Calculated properties

* one Se atom on free-standing graphene with a V2 defect: r²SCAN+rVV10 (remark: bonds of the sheet break open; only between two bound sites, not for getting free) zero-point correction to the barrier to pass through the sheet from where it lands -0.01 eV